First-principles data

compound; symmetry; case; functional; calculated lowest direct bandgap [eV]; experiment
Cs2GeCl6; Fm-3m; -; revPBE; 2.155; -
AlIn2As3; P3m1; (11-20)-oriented surface, thickness t = 4.3 Å; DFT-PBE; 1.756; -
ordered InSe0.5S0.5; R3m; -; HSE06@PBE; 0.968; -
ordered Sc0.5Al0.5N; P3m1; (11-20)-oriented surface, thickness t = 10.0 Å; DFT-HSE06; 3.261; -
CaC2-II; C2/c; (010) surface, 6.1 Å film; PBE0@PBE; 4.091; -
ordered Sn0.5Si0.5O2; Cmmm; -; PBE0@PBE; 4.851; -
wurtzite AlP; P63mc; -; PBE+D3; 2.449; AlP (F-43m): smallest direct gap = 3.6 eV (298 K)
TiSiO4; Cmmm; (100)-oriented surface, thickness t = 12.6 Å; DFT-HSE06; 2.872; -